IrRhTi2(001) slab (space group Cmcm), 4.3 Å slab by r²SCAN => average DOS within approximately ±0.2 eV of the Fermi level 0.886 states/eV per atom
AlBaCaCu (space group R3m), neutral Vac_Cu center, 28-atom supercell, referenced to the pure elements by HSE06 (remark: doubtful: it includes the strain energy of another functional's geometry) => formation energy 1.00 eV
N6Zn (space group P1), In_Zn center, 1/4 substitution by r²SCAN => unit cell dimension a 5.720 angstrom, b lattice parameter 6.102 angstrom, c 7.975 angstrom, ⟨d⟩ from the doped site to its 4 NNs 2.305 angstrom, volume change per atom 4.075 %
dizirconium silicide (Zr2Si) (space group I4/mmm), (100) face, 9.7 Å slab by LDA => electron work function 3.37 eV